Relaxed structures from a DFT study of Rh on Si's site at the perfect 60° dislocation in Si (Fd-3m)

They can include metastable forms and reference structures, such as a clean host or a free molecule. Learned potentials proposed many of the starting structures, and made any amorphous part.

The defect in the dipole's cell (RhSi575, charge -1), relaxed in r2SCAN:
576
Lattice="18.2425 -18.9558 -1.0481 21.6862 18.9558 0.6063 0 0 15.3992" pbc="T T T"
Si 23.829 -0.381 -0.197
Si 25.977 0.456 -0.211
Si 17.625 -2.764 -0.065
Si 19.819 -16.201 0.015
Si 22.105 -15.4 0.026
Si 22.264 -5.914 0.047
Si 15.476 -3.603 0.006
Si 22.114 -3.548 -0.04
Si 24.318 -2.715 -0.023
Si 15.458 -15.436 0.079
Si 15.627 -13.085 0.142
Si 22.273 -13.031 0.074
Si 17.835 -12.252 0.093
Si 24.547 -12.265 0.112
Si 17.889 -9.892 0.109
Si 24.596 -9.868 0.108
Si 20.101 -9.082 0.083
Si 13.494 -6.847 0.147
Si 20.053 -6.718 0.05
Si 26.846 -6.635 0.118
Si 15.636 -5.958 0.087
Si 29.089 -3.288 0.14
Si 11.298 -3.181 0.143
Si 13.528 -9.169 0.178
Si 26.85 -9.063 0.166
Si 29.095 -5.742 0.183
Si 11.328 -9.915 0.344
Si 10.892 -0.933 0.332
Si 31.507 -2.61 0.373
Si 9.127 -6.147 0.484
Si 38.786 -0.424 0.523
Si 6.913 -6.791 0.605
Si 9.144 -3.861 0.589
Si 32.044 -0.268 0.583
Si 34.38 0.424 0.559
Si 34.914 2.741 0.749
Si 4.99 -2.75 0.758
Rh 29.357 0.678 0.911
Si 30.781 3.742 0.912
Si 33 6.728 0.886
Si 5.433 -0.413 0.973
Si 7.708 0.309 1.041
Si 1.139 0.411 0.98
Si 30.787 6.049 1.005
Si 8.399 2.62 1.134
Si 28.598 9.859 1.141
Si 28.681 2.827 1.202
Si 10.841 3.292 1.34
Si 10.841 5.747 1.294
Si 26.446 6.802 1.328
Si 13.087 9.066 1.313
Si 26.401 9.122 1.304
Si 24.304 13.061 1.349
Si 17.677 5.912 1.427
Si 24.302 5.925 1.384
Si 13.094 6.638 1.357
Si 19.89 6.708 1.423
Si 19.838 9.071 1.398
Si 15.344 9.865 1.374
Si 22.05 9.875 1.372
Si 22.096 12.234 1.397
Si 15.389 12.26 1.377
Si 17.664 13.024 1.417
Si 24.457 15.414 1.422
Si 15.622 2.725 1.49
Si 22.317 2.751 1.524
Si 17.831 3.546 1.506
Si 24.473 3.572 1.453
Si 17.826 15.393 1.472
Si 20.113 16.188 1.482
Si 13.975 -0.46 1.672
Si 20.541 -0.409 1.718
Si 27.378 -0.101 1.68
Si 16.113 0.387 1.657
Si 22.717 0.409 1.715
Si 18.759 -3.566 1.876
Si 25.585 -3.427 1.927
Si 14.375 -2.811 1.925
Si 20.943 -2.756 1.862
Si 16.514 -16.237 1.976
Si 18.753 -15.398 1.95
Si 18.93 -13.036 2.006
Si 21.17 -12.23 1.999
Si 21.227 -9.858 2.007
Si 16.793 -9.099 2.039
Si 23.467 -9.059 2.021
Si 16.739 -6.745 2.012
Si 23.44 -6.671 1.982
Si 18.923 -5.926 1.966
Si 25.678 -5.832 2.016
Si 12.364 -3.913 2.046
Si 27.841 -2.487 1.993
Si 14.569 -12.266 2.076
Si 14.61 -9.93 2.1
Si 27.975 -9.913 2.109
Si 30.23 -6.607 2.134
Si 12.432 -6.196 2.124
Si 32.52 -5.87 2.248
Si 10.233 -9.178 2.305
Si 32.633 -3.482 2.292
Si 10.228 -6.876 2.366
Si 34.98 -2.752 2.355
Si 35.467 -0.416 2.441
Si 8.124 -2.954 2.549
Si 37.749 0.383 2.457
Si 5.865 -5.968 2.552
Si 31.047 0.671 2.556
Si 5.938 -3.641 2.651
Si 33.938 3.605 2.706
Si 10.845 -0.902 2.777
Si 31.745 2.898 2.817
Si 34.05 5.934 2.788
Si 2.185 -0.399 2.904
Si 4.474 0.405 2.941
Si 8.567 -0.672 2.961
Si 4.951 2.743 2.998
Si 29.719 6.801 2.968
Si 29.696 9.107 3.031
Si 7.298 3.467 3.061
Si 7.42 5.86 3.093
Si 27.708 3.588 3.236
Si 27.581 5.945 3.185
Si 9.708 6.605 3.196
Si 11.963 9.912 3.219
Si 25.313 9.926 3.22
Si 12.148 2.625 3.319
Si 14.285 5.879 3.302
Si 16.521 6.693 3.34
Si 23.195 6.722 3.305
Si 16.482 9.073 3.308
Si 23.139 9.077 3.289
Si 18.721 9.861 3.323
Si 18.772 12.229 3.338
Si 25.346 12.253 3.26
Si 21.014 13.028 3.332
Si 25.572 2.792 3.402
Si 14.395 3.495 3.378
Si 21.179 3.557 3.429
Si 21.009 5.915 3.353
Si 21.187 15.39 3.395
Si 23.431 16.218 3.375
Si 12.688 0.304 3.5
Si 18.995 2.749 3.45
Si 17.222 -0.423 3.625
Si 23.965 -0.378 3.644
Si 19.385 0.402 3.612
Si 26.15 0.49 3.621
Si 22.121 -3.543 3.805
Si 17.636 -2.766 3.791
Si 24.338 -2.724 3.822
Si 19.818 -16.197 3.865
Si 15.475 -15.431 3.917
Si 22.101 -15.393 3.874
Si 22.272 -13.025 3.922
Si 17.842 -12.25 3.941
Si 20.104 -9.079 3.93
Si 20.056 -6.714 3.894
Si 15.641 -5.957 3.942
Si 22.27 -5.911 3.892
Si 15.49 -3.602 3.85
Si 11.22 -3.004 3.856
Si 15.633 -13.077 3.98
Si 24.546 -12.259 3.958
Si 17.892 -9.889 3.956
Si 24.597 -9.863 3.954
Si 26.852 -9.058 4.011
Si 26.85 -6.627 3.963
Si 29.1 -5.733 4.028
Si 29.108 -3.274 3.973
Si 13.542 -9.184 4.057
Si 13.513 -6.874 4.051
Si 11.337 -9.907 4.201
Si 31.538 -2.638 4.223
Si 9.135 -6.105 4.319
Si 32.167 -0.324 4.307
Si 6.922 -6.769 4.443
Si 9.135 -3.805 4.411
Si 38.791 -0.428 4.372
Si 34.464 0.403 4.386
Si 5.014 -2.75 4.624
Si 34.939 2.735 4.584
Si 33.012 6.742 4.745
Si 1.124 0.417 4.821
Si 30.799 3.796 4.787
Si 5.532 -0.424 4.862
Si 30.797 6.088 4.873
Si 7.877 0.289 4.978
Si 8.431 2.626 4.994
Si 28.603 9.877 4.978
Si 10.847 5.752 5.148
Si 26.453 6.799 5.08
Si 26.407 9.122 5.101
Si 10.856 3.3 5.198
Si 24.303 5.938 5.223
Si 13.098 6.641 5.207
Si 13.089 9.067 5.163
Si 19.836 9.072 5.248
Si 15.345 9.865 5.225
Si 22.05 9.875 5.221
Si 22.098 12.237 5.247
Si 15.392 12.258 5.229
Si 24.308 13.062 5.208
Si 15.61 2.726 5.335
Si 28.717 2.949 5.272
Si 24.454 3.588 5.306
Si 17.673 5.909 5.278
Si 19.887 6.707 5.274
Si 17.665 13.02 5.267
Si 17.831 15.387 5.32
Si 24.471 15.417 5.284
Si 20.114 16.186 5.33
Si 22.308 2.753 5.364
Si 17.826 3.541 5.354
Si 13.841 -0.503 5.494
Si 20.567 -0.409 5.539
Si 16.006 0.377 5.49
Si 22.737 0.412 5.517
Si 27.265 -0.308 5.647
Si 18.766 -3.567 5.728
Si 20.95 -2.756 5.709
Si 16.513 -16.233 5.827
Si 18.754 -15.402 5.805
Si 23.422 -6.697 5.832
Si 18.933 -5.926 5.816
Si 12.291 -3.74 5.81
Si 25.551 -3.496 5.784
Si 14.377 -2.812 5.762
Si 27.8 -2.626 5.848
Si 18.927 -13.041 5.857
Si 14.594 -12.276 5.929
Si 21.166 -12.238 5.851
Si 21.219 -9.868 5.857
Si 16.802 -9.095 5.889
Si 23.458 -9.078 5.871
Si 16.75 -6.74 5.862
Si 12.386 -6.066 5.94
Si 25.656 -5.879 5.869
Si 14.631 -9.95 5.959
Si 27.976 -9.907 5.957
Si 30.232 -6.602 5.982
Si 10.238 -9.148 6.148
Si 32.525 -5.874 6.104
Si 32.653 -3.488 6.149
Si 10.22 -6.845 6.208
Si 34.997 -2.76 6.21
Si 35.501 -0.427 6.297
Si 37.773 0.381 6.317
Si 31.403 0.643 6.279
Si 5.883 -5.964 6.405
Si 8.185 -2.955 6.421
Si 29.117 0.873 6.395
Si 5.981 -3.633 6.513
Si 34.001 3.624 6.547
Si 31.815 2.937 6.645
Si 34.074 5.949 6.638
Si 2.162 -0.395 6.734
Si 4.433 0.416 6.75
Si 4.949 2.748 6.839
Si 29.705 6.85 6.819
Si 8.765 -0.729 6.918
Si 7.297 3.482 6.901
Si 7.418 5.87 6.938
Si 29.698 9.148 6.879
Si 27.503 6.156 7.035
Si 9.708 6.612 7.043
Si 27.576 3.872 7.078
Si 23.144 9.082 7.137
Si 11.964 9.916 7.068
Si 25.334 9.892 7.059
Si 25.365 12.233 7.103
Si 12.151 2.594 7.178
Si 25.557 2.793 7.234
Si 14.392 3.485 7.232
Si 14.282 5.871 7.154
Si 21.017 5.915 7.2
Si 16.517 6.688 7.19
Si 23.203 6.73 7.153
Si 16.48 9.068 7.158
Si 18.719 9.858 7.173
Si 18.77 12.227 7.189
Si 21.01 13.026 7.182
Si 21.179 15.387 7.244
Si 23.417 16.222 7.218
Si 18.995 2.749 7.298
Si 21.179 3.554 7.278
Si 17.221 -0.418 7.434
Si 12.749 0.279 7.423
Si 19.398 0.401 7.433
Si 23.827 -0.397 7.495
Si 25.968 0.444 7.473
Si 17.628 -2.76 7.633
Si 19.825 -16.202 7.718
Si 22.109 -15.401 7.727
Si 20.051 -6.72 7.748
Si 22.262 -5.921 7.744
Si 15.479 -3.597 7.704
Si 22.11 -3.555 7.657
Si 24.318 -2.734 7.673
Si 15.481 -15.433 7.777
Si 15.636 -13.082 7.841
Si 22.274 -13.032 7.774
Si 17.842 -12.25 7.793
Si 24.548 -12.267 7.812
Si 17.891 -9.89 7.808
Si 24.595 -9.871 7.807
Si 20.102 -9.084 7.782
Si 13.5 -6.834 7.846
Si 26.845 -6.641 7.817
Si 15.642 -5.95 7.786
Si 29.098 -3.297 7.836
Si 11.298 -3.179 7.842
Si 13.54 -9.152 7.877
Si 26.851 -9.068 7.864
Si 29.099 -5.75 7.884
Si 11.34 -9.882 8.045
Si 10.89 -0.931 8.031
Si 31.542 -2.63 8.067
Si 9.127 -6.143 8.183
Si 38.806 -0.429 8.239
Si 32.23 -0.32 8.208
Si 34.507 0.397 8.245
Si 6.912 -6.784 8.304
Si 9.143 -3.858 8.288
Si 34.947 2.734 8.441
Si 4.989 -2.752 8.458
Si 30.798 3.839 8.599
Si 33.023 6.768 8.584
Si 5.428 -0.414 8.673
Si 7.705 0.308 8.741
Si 1.151 0.409 8.689
Si 30.808 6.125 8.703
Si 29.049 0.911 8.847
Si 8.397 2.619 8.834
Si 28.595 9.868 8.84
Si 28.635 3.161 8.99
Si 10.84 3.292 9.039
Si 10.84 5.747 8.993
Si 26.432 6.823 9.004
Si 13.087 9.064 9.012
Si 26.394 9.137 8.99
Si 24.307 13.056 9.043
Si 24.45 3.583 9.15
Si 17.678 5.913 9.126
Si 24.292 5.936 9.079
Si 13.094 6.637 9.056
Si 19.891 6.709 9.12
Si 19.838 9.073 9.097
Si 15.346 9.859 9.077
Si 22.051 9.877 9.07
Si 22.096 12.236 9.095
Si 15.394 12.251 9.082
Si 17.668 13.017 9.121
Si 24.457 15.41 9.119
Si 15.622 2.726 9.188
Si 22.301 2.75 9.22
Si 17.831 3.547 9.203
Si 17.836 15.385 9.18
Si 20.121 16.185 9.187
Si 13.976 -0.457 9.369
Si 20.529 -0.413 9.407
Si 27.176 -0.289 9.428
Si 16.115 0.389 9.353
Si 22.7 0.406 9.404
Si 18.756 -3.567 9.575
Si 25.543 -3.491 9.635
Si 14.377 -2.808 9.624
Si 20.94 -2.759 9.559
Si 16.52 -16.24 9.68
Si 18.756 -15.401 9.653
Si 18.928 -13.04 9.708
Si 21.166 -12.237 9.7
Si 21.219 -9.869 9.707
Si 16.794 -9.099 9.738
Si 23.457 -9.077 9.721
Si 16.738 -6.745 9.712
Si 23.421 -6.697 9.682
Si 18.922 -5.928 9.665
Si 25.655 -5.877 9.719
Si 12.365 -3.908 9.746
Si 27.784 -2.601 9.693
Si 14.573 -12.265 9.773
Si 14.611 -9.927 9.799
Si 27.974 -9.917 9.809
Si 30.229 -6.615 9.836
Si 12.436 -6.19 9.824
Si 10.236 -9.164 10.007
Si 32.52 -5.88 9.952
Si 32.636 -3.494 9.998
Si 31.15 0.708 10.019
Si 10.23 -6.864 10.068
Si 34.984 -2.761 10.061
Si 8.124 -2.954 10.249
Si 35.489 -0.428 10.169
Si 37.762 0.379 10.175
Si 5.865 -5.968 10.255
Si 5.938 -3.64 10.352
Si 33.949 3.611 10.38
Si 10.845 -0.9 10.476
Si 31.742 2.938 10.476
Si 34.053 5.942 10.481
Si 2.186 -0.402 10.615
Si 4.475 0.403 10.646
Si 8.567 -0.671 10.661
Si 4.951 2.741 10.701
Si 29.714 6.828 10.675
Si 29.697 9.129 10.735
Si 7.298 3.465 10.762
Si 7.419 5.858 10.794
Si 27.537 6.069 10.911
Si 9.708 6.602 10.896
Si 11.963 9.906 10.919
Si 25.312 9.926 10.92
Si 12.149 2.625 11.019
Si 27.62 3.755 10.995
Si 14.286 5.879 11.002
Si 16.523 6.691 11.041
Si 23.191 6.728 11.006
Si 16.484 9.071 11.011
Si 23.137 9.081 10.988
Si 18.724 9.859 11.025
Si 18.774 12.227 11.043
Si 25.346 12.253 10.958
Si 21.016 13.027 11.035
Si 18.991 2.749 11.15
Si 25.546 2.798 11.088
Si 14.396 3.495 11.078
Si 21.173 3.558 11.131
Si 21.007 5.917 11.052
Si 21.189 15.387 11.102
Si 23.434 16.213 11.077
Si 12.69 0.305 11.199
Si 17.221 -0.422 11.322
Si 23.895 -0.388 11.349
Si 19.383 0.402 11.31
Si 26.052 0.482 11.336
Si 15.489 -3.602 11.55
Si 22.107 -3.552 11.507
Si 17.636 -2.766 11.491
Si 24.32 -2.733 11.528
Si 19.815 -16.2 11.57
Si 15.461 -15.437 11.61
Si 22.099 -15.395 11.577
Si 22.269 -13.029 11.623
Si 17.836 -12.254 11.64
Si 20.099 -9.085 11.63
Si 20.05 -6.719 11.595
Si 15.641 -5.957 11.642
Si 22.262 -5.919 11.594
Si 11.221 -3.001 11.557
Si 15.625 -13.082 11.679
Si 24.543 -12.264 11.659
Si 17.887 -9.893 11.657
Si 24.592 -9.871 11.656
Si 26.847 -9.07 11.714
Si 26.837 -6.644 11.668
Si 29.088 -5.757 11.73
Si 29.073 -3.308 11.68
Si 13.544 -9.183 11.757
Si 13.514 -6.873 11.751
Si 11.339 -9.903 11.899
Si 31.496 -2.645 11.904
Si 9.137 -6.102 12.022
Si 32.023 -0.31 11.97
Si 6.924 -6.766 12.148
Si 9.136 -3.803 12.113
Si 38.781 -0.428 12.096
Si 34.372 0.406 12.055
Si 5.016 -2.751 12.326
Si 34.919 2.728 12.268
Si 33.013 6.746 12.441
Si 1.118 0.415 12.533
Si 30.796 3.797 12.475
Si 5.536 -0.425 12.565
Si 30.8 6.09 12.565
Si 7.88 0.288 12.679
Si 8.433 2.626 12.695
Si 28.602 9.879 12.689
Si 10.847 5.751 12.849
Si 26.429 6.843 12.827
Si 26.397 9.154 12.824
Si 28.676 3.048 12.931
Si 10.857 3.3 12.898
Si 24.295 5.942 12.925
Si 13.098 6.639 12.908
Si 13.089 9.065 12.865
Si 15.345 9.864 12.927
Si 22.051 9.874 12.925
Si 15.39 12.258 12.934
Si 24.311 13.057 12.911
Si 15.611 2.725 13.037
Si 24.448 3.591 13.007
Si 17.675 5.907 12.979
Si 19.888 6.705 12.977
Si 19.838 9.07 12.951
Si 22.099 12.234 12.95
Si 17.664 13.02 12.971
Si 17.825 15.388 13.031
Si 24.474 15.412 12.986
Si 20.11 16.185 13.035
Si 22.301 2.755 13.066
Si 17.827 3.539 13.057
Si 13.843 -0.504 13.195
Si 20.55 -0.41 13.245
Si 16.009 0.376 13.192
Si 22.712 0.413 13.234
Si 27.186 -0.32 13.312
Si 18.763 -3.57 13.429
Si 20.945 -2.757 13.413
Si 16.49 -16.235 13.527
Si 18.738 -15.406 13.504
Si 23.417 -6.7 13.534
Si 18.93 -5.929 13.518
Si 12.292 -3.743 13.51
Si 25.539 -3.496 13.49
Si 14.378 -2.813 13.462
Si 27.78 -2.623 13.55
Si 18.92 -13.044 13.558
Si 14.585 -12.282 13.629
Si 21.161 -12.241 13.551
Si 21.216 -9.871 13.558
Si 16.798 -9.098 13.59
Si 23.454 -9.081 13.572
Si 16.747 -6.743 13.563
Si 12.386 -6.069 13.641
Si 25.649 -5.88 13.572
Si 14.626 -9.956 13.659
Si 27.974 -9.91 13.659
Si 30.227 -6.605 13.685
Si 10.238 -9.154 13.85
Si 32.514 -5.86 13.8
Si 32.623 -3.466 13.849
Si 10.221 -6.85 13.909
Si 34.968 -2.748 13.908
Si 35.395 -0.403 14.002
Si 37.709 0.386 14.017
Si 31.256 0.67 13.97
Si 28.97 0.966 13.958
Si 5.883 -5.964 14.109
Si 8.186 -2.954 14.122
Si 5.983 -3.633 14.215
Si 33.989 3.613 14.232
Si 31.805 2.927 14.334
Si 34.064 5.939 14.333
Si 2.166 -0.396 14.437
Si 4.436 0.416 14.451
Si 4.95 2.748 14.54
Si 29.707 6.829 14.526
Si 8.768 -0.729 14.619
Si 7.298 3.482 14.602
Si 7.418 5.869 14.639
Si 29.702 9.131 14.582
Si 9.708 6.611 14.744
Si 27.6 3.864 14.824
Si 27.503 6.149 14.758
Si 23.145 9.078 14.842
Si 11.963 9.914 14.769
Si 25.331 9.9 14.783
Si 25.364 12.239 14.815
Si 12.151 2.594 14.879
Si 25.567 2.794 14.917
Si 14.392 3.484 14.932
Si 14.282 5.871 14.855
Si 21.017 5.913 14.905
Si 16.518 6.687 14.891
Si 23.203 6.725 14.861
Si 16.48 9.068 14.859
Si 18.719 9.857 14.874
Si 18.77 12.225 14.891
Si 21.01 13.024 14.883
Si 21.18 15.385 14.945
Si 23.418 16.221 14.918
Si 18.997 2.747 15.002
Si 21.182 3.554 14.985
Si 17.22 -0.42 15.14
Si 12.751 0.278 15.123
Si 19.397 0.399 15.144
